According to r2SCAN+rVV10, magnesium-doped BeO, hexagonal BN-like polymorph with planarity enforced, 4.17% cation-site doping (stress-free, one quasi-random Be46Mg2O48 cell) (remark: not checked against measurements) has a lattice parameter a of 2.714 Å and a c-axis lattice parameter of 5.075 Å.

According to GGA-PBEsol, diffusion of the interstitial B along the Σ7 (321)[-111] symmetric tilt grain boundary in CsCl-type RuAl (remark: not checked against measurements) has a migration activation energy Ea,m parallel to [1̄11] of 1.05 eV, a migration activation energy Ea,m parallel to [14̄5] of 2.64 eV, a lowest activation energy for migration along the boundary minus that in the bulk of -0.32 eV and a migration barrier in the easiest direction minus the bulk's, plus the segregation energy of -1.81 eV.

According to LAK ΔSCF on r2SCAN geometries, a-In–Ga–Zn–O with cation ratio In:Ga:Zn = 1:4:1 (defect-free, quenched sample 8) (remark: such values missed their lab check; a learned potential made the glass) has a shift in the average binding-energy separation (O 1s minus In 3d) with respect to crystalline In₂O₃ of 0.27 eV, a shift in the mean binding-energy separation (O 1s minus Ga 2p) with respect to crystalline β-Ga₂O₃ of -0.18 eV and a shift in the average binding-energy separation (O 1s minus Zn 2p) with respect to crystalline ZnO of -0.11 eV.

At the r2SCAN molecular dynamics level, the recoil ejection of MgCl from the surface of initially bare MgO(100), then modified (O replaced by 2 Cl: 5.7 per nm²) (kick along the outward normal to the group MgCl as a whole with ligands that it shared with its neighbours, which has 5 Mg-Cl and 1 Cl-Mg bonds to the surface and whose Mg lies 1.42 Å below the highest atom, 1.41 nm² cell at 0 K) (remark: not checked against measurements) shows an estimated final outward KE of escaped MgCl₂ following a recoil of 7.92 eV of 0.22 eV, an estimated final outward KE of escaped MgCl₂ following a recoil of 8.684 eV of 1.54 eV and an estimated final outward KE of escaped MgCl₂ following a recoil of 10.86 eV of 2.73 eV.